With r2SCAN+rVV10, we obtain for tetragonal zirconium trialuminide (001) deposited on tetragonal titanium trialuminide (001) a W_sep of 3.29 J/m2, a shortest interatomic distance across the interface of 2.59 Å and a contact potential difference of -0.0737 eV.

With r2SCAN+rVV10, we obtain for hexagonal tungsten diselenide (0001) deposited on layered lithium niobite (0001) a W_sep of 0.547 J/m2, a shortest interatomic distance across the interface of 2.82 Å and an interface dipole barrier of 2.36 eV.

As measured, FeSi on Si has a Schottky barrier for electrons of 0.62 eV ((100) face, n-type Si, polycrystalline silicide). With r2SCAN+rVV10 with HSE06 band edges, we obtain for cubic silicon(100) covered by cubic iron monosilicide (100) a VBM of FeSi relative to Si of -0.146 eV and a CBM of FeSi relative to Si of 0.194 eV.

With r2SCAN+rVV10 with HSE06 band edges, we obtain for Fm-3m Cs2PbCl6(100) on C2/c BiVO4(010) a VBM of Cs₂PbCl₆ relative to BiVO₄ of 0.207 eV and a CBM of Cs₂PbCl₆ relative to BiVO₄ of -0.509 eV.

Calculations on CdIn₂GeN₄ (space group I4̄2m) with HSE06 with spin-orbit coupling where it matters, over all directions yield an average electron effective mass of 0.12 m_e.

With r2SCAN+rVV10, we obtain for hexagonal magnesium(101̄1) deposited on orthorhombic GeAsSe(001), fit 2 a shortest interatomic distance across the interface of 2.53 Å and an interface dipole barrier of -1.00 eV.

Calculations on tetragonal tin(110) deposited on tetragonal copper indium sulfide (101) with r2SCAN+rVV10 yield a shortest interatomic distance across the interface of 2.53 Å and an interface dipole barrier of -0.714 eV.

Calculations on the junction between zinc oxide and Mg₀.₀₆₂₅Cd₀.₂₅Zn₀.₆₈₇₅O grown on ZnO(101̄0) with HSE06+SOC yield a CBM of Mg₀.₀₆₂₅Cd₀.₂₅Zn₀.₆₈₇₅O relative to ZnO of -0.406 eV, a computed energy gap of ZnO of 2.47 eV and a computed energy gap of Mg₀.₀₆₂₅Cd₀.₂₅Zn₀.₆₈₇₅O of 2.00 eV.

With r2SCAN+rVV10, we obtain for tetragonal InGaAs₂(100) [zincblende (110)] deposited on tetragonal InGaP₂(100) [zincblende (110)] a W_sep of 1.76 J/m2, a shortest interatomic distance across the interface of 2.36 Å and an interface dipole barrier of -0.101 eV.

With r2SCAN+rVV10, we obtain for hexagonal Zr₅Al₃C(101̄0) deposited on orthorhombic strontium bismuth tantalate (100), fit 2 (remark: this method failed a lab check: work of separation) a W_sep of 3.76 J/m2.

Calculations on I-42d CuAlS2(101) on F-43m GaAs(110) with r2SCAN+rVV10 yield a W_sep of 0.765 J/m2, a shortest interatomic distance across the interface of 2.29 Å and an interface dipole barrier of 0.258 eV.

Calculations on rhombohedral molybdenum disulfide (0001) deposited on tetragonal InGaP₂(112) [zincblende (110)] with r2SCAN+rVV10 yield a W_sep of 0.268 J/m2, a shortest interatomic distance across the interface of 3.27 Å and an interface dipole barrier of 0.0714 eV.